First-principles data

DFT (PBEsol) predicts that Si5C2Ge3 (R3m, rhombohedral) has a calculated band gap of 0.0 eV.